r²SCAN on HSE06 geometries gives a Mg-for-Si substitution in 3C-SiC (3C polytype, charge -1, spin 1/2, about C3v symmetry, nucleus: Si with 4 C at 1.82 to 1.90 Å, 3.78 Å from the atom with the most spin, mean of 6 alike) a site spin magnetisation (Voronoi-cell integration) of -0.001 electrons.